Calculated properties

[r2SCAN] the Σ55 (756)[11-2] symmetric tilt grain boundary in bcc Nb: shortest Nb-Nb distance = 2.47 Å
[rev-vdW-DF2] hexagonal NbSi2: shortest Nb-Nb distance = 3.261 Å, shortest Nb-Si distance = 2.620 Å, shortest Si-Si distance = 2.572 Å